Simulation summary

| Crystal | Symmetry | Case | Method | Adhesion work with the copper (111) surface predicted by a machine-learned interatomic potential on its own optimized geometry, without DFT optimization [J m-2] |
|---|---|---|---|---|
| Ga2Ti5N3 | R-3m | partner: Cu(111), face: (0 0 1) | a learned potential, on a structure that it relaxed and DFT didn't | 4.03 |